Calculated properties

At the optPBE-vdW level, rhombohedral FeMgCl₆ (R3̄, no. 148) (remark: doubtful: the average over energy may be far from the value at the Fermi level itself, and can even change the other way) shows a density of states within about 0.2 eV of the Fermi level of 0.726 states/eV per atom and a spin polarisation near the Fermi level of 73.37 %.
According to MACE-MPA-0 (machine-learned potential), Co6Ga5Al (Cmmm) has a formation energy of -0.35 eV per atom.
According to r2SCAN, orthorhombic Lu₅N₃O₃ (Pmm2, no. 25) has a theoretical band gap of 2.61 eV.
At the HLE17 level, tetragonal Pt₄Au₃Si (P4/mmm, no. 123) (at a pressure of 9 GPa) shows a density of states within about 0.2 eV of the Fermi level of 0.341 states/eV per atom.
At the r2SCAN+D3(BJ) level, 2H-NbS2 (P63/mmc) (-0.75% uniaxial strain along [1-100]) shows a density of states within about 0.2 eV of the Fermi level of 0.872 states/eV per atom, an energy relative to the unstrained cell of 0.586 meV/atom and a uniaxial stress, positive in tension of -1.231 GPa.
At the r2SCAN level, rhombohedral Zn₄PbTe₅ (R3̄m, no. 166) shows a volume of 25.5 Å³ per atom.
At the rev-vdW-DF2 level, monoclinic In₂STe₂ (P2/m, no. 10) shows a volume of 28.1 Å³ per atom.
According to PBEsol, YMn3Ga9 (C2/m) (remark: doubtful: the run may have ended in a false, metastable or unconverged electronic or spin state) has a volume of 15.0 Å³ per atom.